First-principles data

At the r2SCAN ΔSCF on r2SCAN+rVV10 geometries level, a Ru atom (in a molecule with no bond to the surface; bonded to 10 C) of intact adsorbed (benzene)(1,3-cyclohexadiene)ruthenium on a-Al2O3 with OH coverage of 7.2 nm⁻² (coverage 0.90 per nm²) (remark: not checked against measurements; one small patch, and a learned potential made the glass; the surface is metastable, as it has a lower form; less sure for a transition metal in a compound) shows a core-level Ru 3d5/2 binding-energy shift (relative to Ru bonded to 10 C in gaseous Ru(C6H6)(chd)) of -0.52 eV, an initial-state part of the Ru 3d5/2 shift (relative to Ru bonded to 10 C in gaseous Ru(C6H6)(chd)) of 0.20 eV and a final-state (screening) part of the Ru 3d5/2 shift (relative to Ru bonded to 10 C in gaseous Ru(C6H6)(chd)) of -0.72 eV.